DFT results

## reaction Ru(Me-amd)2(CO)2* → Ru(Me-amd)(CO)2* + Me-amd* on Ru(0001) precovered with 7.5 O per nm², 1.59 nm² cell, Me-amd: N,N'-dimethylacetamidinate
harmonic transition-state theory on RPBE//rev-vdW-DF2 results
remark: the barrier may be far too high, as the path may not begin at the reactant's lowest pose; may be too fast, as any rise to the separated fragments isn't counted
log₁₀ of the reaction probability per gas-surface collision at 300 °C, without blocking by the layer: -28.5

## the reaction Mo(CH2CHCHCH2)3* → Mo(CH2CHCHCH2)2(CH2CHCCH2)* + H* on Mo(110) precovered with 9.1 CO per nm², 1.75 nm² cell
harmonic transition-state theory on RPBE//rev-vdW-DF2 results
remark: any barrier to entering the layer is left out; may be too fast, as any rise to the separated fragments isn't counted
log₁₀ of the reaction probability per gas-surface collision at 300 °C, without blocking by the layer: -34.7

## dissociation of adsorbed CH3CH2OH into adsorbed CH2CH2OH and H on CH2CHCH2-precovered Rh(111) (3.0 CH2CHCH2 per nm²), lateral cell area: 1.01 nm²
harmonic transition-state theory on rev-vdW-DF2 results
remark: this method missed its lab check on clean surfaces' barriers; any barrier to entering the layer is left out
log₁₀ of the reaction probability per gas-surface collision at 300 °C, without blocking by the layer: -5.9

## Si3H8* → SiH3SiH2SiH2* + H* on the Si-terminated NiSi2(111) surface with 5.2 CH2CHCH2/nm² preadsorbed, lateral cell area: 1.15 nm²
harmonic transition-state theory on rev-vdW-DF2 results
remark: this method missed its lab check on clean surfaces' barriers; the layer has a lower arrangement that the search missed; the surface itself rearranges; the search may have missed a lower arrangement of the layer; the barrier may be too low, as DFT didn't follow the whole path
log₁₀ of the reaction probability per gas-surface collision at 300 °C, without blocking by the layer: -16.6